| crystal | system | functional | r_Zn–H (forming bond) [Å] | Zn–H Mayer bond order (forming bond) |
|---|---|---|---|---|
| the transition state of the gas-phase ligand exchange GeH3CH2CH3 + Zn(C2H5)2 → GeH2(CH2CH3)2 + ZnH(C2H5) | singlet path | ωB97X-D3(BJ) | 1.65 | 0.61 |